DFT results

Mg5ZnN4 (Pmmn) by r2SCAN → D_calc 3.32 g/cm³, formation energy ΔE_cp relative to the most competing phases 98 meV per atom, E_coh 3.62 eV per atom
Sr2MnZn2As2O2 (I4/mmm) by r2SCAN → D_calc 5.67 g/cm³, formation energy ΔE_cp relative to the most competing phases 10 meV per atom, E_coh 3.91 eV per atom, density of states at the Fermi energy 0.06 per eV per atom
Pb2Ti3O8 (C2/m) by r2SCAN → D_calc 6.31 g/cm³, formation energy ΔE_cp relative to the most competing phases 26 meV per atom, E_coh 5.96 eV per atom
BaMg2Si2 (I4/mmm) by optB86b-vdW → D_calc 3.41 g/cm³, formation energy ΔE_cp relative to the most competing phases -12 meV per atom, density of states at the Fermi energy 0.23 per eV per atom
PdSe (P42/mmc) by r2SCAN → D_calc 7.04 g/cm³, formation energy ΔE_cp relative to the most competing phases 34 meV per atom, E_coh 3.67 eV per atom; vs observed: PdSe (P42/m): density = 7.8 g/cm³
Bi10Te3 (R-3m) by r2SCAN+D4 → D_calc 8.84 g/cm³, formation energy ΔE_cp relative to the most competing phases 6 meV per atom, density of states at the Fermi energy 0.06 per eV per atom
Cu3TaSe2S2 (Cmm2) by r2SCAN → D_calc 5.68 g/cm³, formation energy ΔE_cp relative to the most competing phases -2 meV per atom, E_coh 4.49 eV per atom
VAl (P4/mmm) by r2SCAN → D_calc 4.38 g/cm³, formation energy ΔE_cp relative to the most competing phases 49 meV per atom, E_coh 4.43 eV per atom, density of states at the Fermi energy 0.52 per eV per atom
GeVO(PO4) (P-1) by r2SCAN+U → D_calc 3.90 g/cm³, formation energy ΔE_cp relative to the most competing phases 45 meV per atom
SrGa4Se7 (Pmn21) by r2SCAN+rVV10 → D_calc 4.87 g/cm³, formation energy ΔE_cp relative to the most competing phases 40 meV per atom, E_coh 3.70 eV per atom
Ca3Mg2Zn9 (Immm) by r2SCAN → D_calc 4.68 g/cm³, formation energy ΔE_cp relative to the most competing phases 6 meV per atom, E_coh 1.90 eV per atom, density of states at the Fermi energy 0.35 per eV per atom
HoMgFe2Co2 (Imm2) by r2SCAN+rVV10 → D_calc 7.94 g/cm³, formation energy ΔE_cp relative to the most competing phases 119 meV per atom, density of states at the Fermi energy 0.63 per eV per atom
Hf2Ni2Rh4B (I4/mmm) by r2SCAN → D_calc 12.30 g/cm³, formation energy ΔE_cp relative to the most competing phases -30 meV per atom, E_coh 6.37 eV per atom, density of states at the Fermi energy 0.54 per eV per atom
Sr2Cu2O5 (Pbam) by r2SCAN → D_calc 5.75 g/cm³, formation energy ΔE_cp relative to the most competing phases 53 meV per atom, E_coh 4.59 eV per atom, density of states at the Fermi energy 0.26 per eV per atom